DFT results

| Crystal | Space group | Case | Functional | WF [eV] |
|---|---|---|---|---|
| Pd6GaSb | P4/mmm | (112)-oriented surface | r2SCAN meta-GGA | 4.74 |
| VRu6Ir2 | Cmcm | (023)-oriented surface | r2SCAN meta-GGA | 4.94 |
| Ti6Ga2O | Fm-3m | (111)-oriented surface | r2SCAN meta-GGA | 4.33 |
| TiV2Ru2 | I4/mmm | (103)-oriented surface | r2SCAN meta-GGA | 4.07 |
| SrGe2 | P-3m1 | (02-21) surface | r2SCAN meta-GGA | 3.56 |
| LaOs | P6_3/mmc | (10-10)-oriented surface | DFT-LDA | 2.53 |
| LaGa6 | P4/nbm | (100)-oriented surface | r2SCAN meta-GGA | 3.87 |
| Cu3S2 | P-42_1m | (101)-oriented surface | r2SCAN meta-GGA | 5.45 |
| Fe3GaGe2 | P6/mmm | (0001)-oriented surface | r2SCAN meta-GGA | 5.09 |
| Ru3Si4 | I4_122 | (116)-oriented surface | r2SCAN meta-GGA | 4.55 |
| NiAuAl | P4/nmm | (001)-oriented surface, non-spin-polarized | r2SCAN+rVV10 | 5.08 |
| Rh9As8 | Fm-3m | (111)-oriented surface | r2SCAN+rVV10 | 4.68 |